Computed values

willemite-II Si₃N₄, +1.5% strain applied along the [111] axis / PBEsol (remark: doubtful) / orientationally averaged effective hole mass (harmonic average) 1.296 m_0
InGaPAs (I2₁2₁2₁), -0.5% strain applied along the [010] axis / SevenNet-0 (machine-learned potential) / V/N 24.8 A^3/atom
Pd3Zn3SnGe (Pm) / PET-OMat-S (machine-learned potential) / formation energy from the elements -0.32 eV atom⁻¹
Mo2Co (Fm-3m), at 3 GPa / AM05 / density of states within about 0.2 eV of the Fermi energy 1.253 states/eV per atom
ScTi₃N₄ (Pm3̄m), -1% (001) biaxial strain / PBE / volumetric mass density 5.165 g/cm^3 / mean distance to the closest neighbouring atom 2.132 Å / minimum distance from N to its nearest neighbors 2.132 Å / maximum distance from N to its first-shell neighbors 2.163 Å / (001) out-of-plane strain 0.422 %
CdCu2 (I4/mmm), on the lattice of ScCu2 / AM05 / density of states within about 0.2 eV of the Fermi energy 0.305 states/eV per atom / mean Fermi velocity ⟨v_F⟩ 12.08 10⁵ m/s
Cd2SbBr (P3m1) / LDA / formation energy from the elements -0.27 eV atom⁻¹
CdMnTe2 (Cm), +0.75% uniaxial strain along [010] / PBEsol / lattice constant a 7.647 Å / b-axis lattice constant 4.534 Å / cell length c 7.688 Å / volumetric mass density 5.570 g/cm^3 / mean distance to the closest neighbouring atom 2.698 Å / minimum distance from Cd to its nearest neighbors 2.781 Å
ZrSnS₂Se₂ (P2/m), +3% (100) biaxial strain / PBE+D3(BJ) / total energy per atom referenced to zero strain 13.48 meV/atom / avg. in-plane stress (+ = tension) 3.112 GPa
Ca₄As₂S (P3m1) / SevenNet-0 (machine-learned potential) / shear modulus (VRH average) 6.88 GPa / E_Hill 19.15 GPa / elastic stiffness c11 40.14 GPa / elastic stiffness c12 31.34 GPa / elastic stiffness c13 20.65 GPa / elastic stiffness c33 41.79 GPa
B1 SrSe / r2SCAN / melting temperature T_m 2462 K; vs observed: melting point 1873 K (phase diagram)
HfVSi₂ (Pmn2₁) / AM05 / calculated bandgap 0.00 eV